## a-InGaZnO (In:Ga:Zn = 3:1:2), 12 non-hydroxyl O atoms (those within 4 Å of the defect) at interstitial H (charge -1; as a hydroxyl; nearest metals Ga at 2.5 Å, In at 2.8 Å, Zn at 2.8 Å, Zn at 3.2 Å and Ga at 3.3 Å)
DFT (r2SCAN) results
remark: not checked against measurements; a learned potential made the glass; it may ionize in a larger cell; metals trap two of the electrons, and in HSE06 such forms are almost never as stable as charge +1; without the cell's charged background, about 0.2 eV higher per unit of positive charge
average defect-induced change in the initial-state O 1s binding energy of the same atoms: 0.06 eV

## gaseous NiHF, name: fluorohydridonickel
B2GP-PLYP-D3(BJ)//ωB97X-D3(BJ) results
remark: not checked against measurements
first adiabatic ionization energy (cation relaxes to a rearranged structure): 7.58 eV

## dissociation of adsorbed CCHCHC into adsorbed CCHCC and H on W(110)
RPBE//rev-vdW-DF2 results
transition-state energy relative to the adsorbed reactant: 1.08 eV

## bare TiN(100), reaction [C5H4N]* + Ru(tmm)(CO)3 → [C5H4N]Ru(tmm)(CO)2* + CO (Ru(tmm)(CO)3 = tricarbonyl(trimethylenemethane)ruthenium) at a full inhibitor layer of pyridine (bound by pyridine → C5H4N* + ½ H2; 4.5 per nm²), less one molecule per cell,, 1.78 nm² cell, gas at 10 Pa
transition-state theory on rev-vdW-DF2//r2SCAN+rVV10 results
remark: not checked against measurements; from a constrained structure, not a true saddle; the final products' energy is unknown; with estimated vibrations
log10 of the net rate per site in s⁻¹ at 150 °C, for this reaction in the absence of competing ones: -55.6
log10 of the net rate per site in s⁻¹ at 250 °C, for this reaction in the absence of competing ones: -45.4
log10 of the net rate per site in s⁻¹ at 350 °C, for this reaction in the absence of competing ones: -38.5

## ZrCl4 adsorbed on Ru(0001), with a quarter layer of O in hcp hollows (2×2), coverage 0.99 per nm², intact
r2SCAN+rVV10 results
remark: not checked against measurements
adsorption energy (negative if bound): -2.89 eV

## aqueous cleavage of the Si-Si bond of Si(OSiH3)(SiH3)(OH)-SiH3 (a cluster model of silicon with oxygen) by water, extra explicit H2O: 3, medium: pure water, mechanism: associative
ωB97M-V/SMD//B3LYP-D4 results
remark: this method missed its lab check; the change with temperature is unreliable
activation free energy at 80 °C (largest rise from the reactants or any earlier minimum): 97.4 kJ mol⁻¹
log10 of the Eyring rate constant per bond (s⁻¹) in pure water at 80 °C: -1.5
activation free energy at 160 °C (largest rise from the reactants or any earlier minimum): 111.6 kJ mol⁻¹
log10 of the Eyring rate constant per bond (s⁻¹) in pure water at 160 °C: -0.5

## wurtzite AlN [P63mc], vacancy of Al, charge -2, spin 1/2, about Cs symmetry, nucleus: Al with 4 N at 1.86 to 1.90 Å, 1.88 Å from the atom with the most spin
DD-PBE0 on HSE06 geometries results
remark: the isotropic part lacks core polarization
isotropic ²⁷Al HFCC: -25.7 MHz
²⁷Al anisotropic hyperfine constant b (A∥ = a + 2b): 1.20 MHz

## amorphous InGaZnO4 generated with a cooling rate of 3 K/ps, O atom (neighbours Ga at 1.78 Å (which has 4 O), Zn at 1.98 Å (4 O), In at 2.08 Å (6 O); 3.25 Å from the defect) at an O vacancy holding one H (charge -1; as H on metal; the missing O was bonded to 2 Ga and 2 Zn; nearest metals Zn at 1.3 Å, Zn at 1.6 Å, Ga at 2.3 Å, In at 2.8 Å and Ga at 3.2 Å)
DFT (r2SCAN) results
remark: not checked against measurements; a learned potential made the glass; it may ionize in a larger cell; metals trap two of the electrons, and in HSE06 such forms are almost never as stable as charge +1; without the cell's charged background, about 0.2 eV higher per unit of positive charge; with the core hole its sign may differ
O 1s binding energy shift in the initial-state approximation, relative to the O mean in the pristine film: -0.51 eV
defect-induced initial-state shift in the O 1s binding energy of the same atom: -0.79 eV

## amorphous Al2O3 film on amorphous InGaZn4O7, O atom (bonded to 3 Al at 1.79 to 1.87 Å; 2.1 Å from the defect's centre; 2.0 Å into the amorphous Al2O3 from the interface) at an O vacancy with added 2 H (charge +2; 1.2 Å into the amorphous Al2O3 from the interface) in a stack
HSE06 ΔSCF results
remark: atoms' shifts narrowly missed their lab check; one small model of the interface; includes a wider rearrangement of the stack; includes this model's interface dipole
O 1s CLS vs. mean BE inside defect-free a-InGaZn4O7: 0.89 eV

## Ni(acac)2/hydroxylated α-Al2O3(0001), bridging OH density 15.3 nm⁻², adsorbed as the whole molecule, 0.73 per square nanometre
HSE06-D3//r2SCAN+rVV10 results
remark: not checked against measurements
adsorption energy (negative if bound): -1.86 eV

## SiCl2I adsorbed on Si-terminated Mo5Si3(110)
rev-vdW-DF2 results
minimum bond length from adsorbed-species chlorine to surface molybdenum: 2.50 Å
d_min(Si_ads-Si_surf): 2.52 Å
minimum bond length from adsorbed-species iodine to surface molybdenum: 2.81 Å
maximum Cl–Si bond distance in the adsorbate: 2.55 Å
Si–I bond distance in the adsorbate: 2.94 Å

## Co [Fm-3m, no. 225], self-supporting film (orientation (111), thickness 1 nm), 5 ML thick
RPBE on rescaled PBEsol geometries results
remark: this method missed its lab check on elements' work functions
work function Φ: 4.81 eV

## S at the Σ11 (113)[1-10] symmetric tilt grain boundary in fcc Rh, substituting for Rh 1.6 Å from the boundary plane, one solute atom per 0.84 nm²
DFT (r2SCAN) results
remark: this method missed its lab check
impurity segregation energy with respect to the substitutional position in bulk Rh (negative = attractive): -0.23 eV

## polar orthorhombic (Pca21) ZrO2 with Sn on 6.25% of the cation sites, zero stress, single Zr30Sn2O64 SQS, lowest-energy unconstrained switching path found, 32 f.u. reversed
HSE06 on r2SCAN+rVV10 geometries results
remark: the saddle is unconfirmed
calculated band gap (at the transition state): 5.59 eV

## atomic F adsorbed on bare NiSi(010), in the setting Pnma, whose b is the shortest axis, coverage 0.89 per nm²
RPBE results
remark: the thin slab distorts; the surface is metastable, as it has a lower form
min. d(F–Si), adsorbate F to surface Si: 1.64 Å

## subsurface H interstitial at the Si-terminated (112) surface of tetragonal WSi2, most stable subsurface site at depths of 2.15 to 4.3 Å, 1.2 H per nm²
rev-vdW-DF2 results
remark: this method missed its lab check on pure metals
energy change per hydrogen atom absorbed from H2 gas (negative if energy is released): 0.99 eV
energy relative to adsorbed H: 1.61 eV

## Ni_Mo defect 4.1 Å beneath the Si-terminated (110) surface of Mo3Si
rev-vdW-DF2 results
remark: this method missed its lab check on pure metals
substitutional formation energy referenced to ferromagnetic solid Ni and to solid Mo: 1.12 eV

## pristine Mo(110), MoOCl4 adsorbed on a full inhibitor layer of butanal (bound by butanal → C4H7O* + ½ H2; 5.9 per nm²), less one molecule per cell,, 1.54 nm² supercell
r2SCAN+rVV10 results
remark: it binds more strongly between the inhibitors; the adsorbed precursor is ionized, so this holds only at about one per cell
d_min(Mo_molecule–H_inhibitor): 2.99 Å
precursor Mo height relative to the top of the undisturbed layer (highest heavy atom): 1.0 Å
Q_Bader(adsorbate): -0.85 e

## CdTe [F-43m, no. 216], Fe_Cd at the (111) CTB, twinned by rotation, not reflection, net charge +1
DFT (r2SCAN) results
net atomic charge of Fe from Bader analysis, site nearest the fault plane: 0.87 e
distance between iron and its closest atom, for Fe on the site nearest the fault plane: 2.634 Å
Bader charge of Fe far from the fault: 0.87 e
distance between Fe and its closest neighboring atom, far from the fault: 2.633 Å

## He + Li system (two neutral atoms in free space), lowest state found, referenced to the free atoms
scalar-relativistic LDA results
remark: not checked against measurements
interatomic potential at 1.2 Å: 1.283 eV
interatomic potential at 1.3 Å: 0.851 eV
interatomic potential at 1.4 Å: 0.592 eV
interatomic potential at 1.5 Å: 0.436 eV
interatomic potential at 1.6 Å: 0.341 eV
interatomic potential at 1.8 Å: 0.237 eV

## process e⁻ + Ni(CO)2(OH2) → Ni(CO)2⁻ + H2O (DEA, gas phase)
ωB97M-V//ωB97X-D3(BJ) results
remark: not checked against measurements; the double hybrid and the other functionals disagree
E_th (thermochemical, 0 K): 0.03 eV

## the gas-phase reaction Al(CH3)3 + Si(NH2)4 → Al(NHSi(NH2)3)(CH3)2 + CH4, second reactant: a molecular model of an amino group; surface modeled: silicon nitride
ωB97M-V//ωB97X-D3(BJ) results
remark: not checked against measurements
ΔH‡(298 K) relative to separated reactants on the singlet surface: 13.2 kJ mol⁻¹

## Ga-doped 3C-SiC (F-43m) with 6.25% of the Si sites substituted (3.0×10²¹ cm⁻³), periodic dopants in charge state q = 0, undoped lattice parameters from r2SCAN, w/o SOC
DFT (r2SCAN) results
remark: not checked against measurements
hole Fermi energy E_v − E_F of the undoped host at equal hole density in the rigid-band approximation: 0.263 eV
rigid-band DOS at E_F of the host at the same p-type carrier concentration: 1.6e+22 per eV per cm³

## gas-phase reaction SiH3(NEt2) → SiH4 + EtN=CHMe
transition-state theory on ωB97M(2)//PBE0-D3(BJ) results
remark: not checked against measurements
log10 of the high-pressure-limit rate constant in s⁻¹ at 200 °C: -20.8
log10 of the high-pressure-limit rate constant in s⁻¹ at 300 °C: -14.8
log10 of the high-pressure-limit rate constant in s⁻¹ at 400 °C: -10.6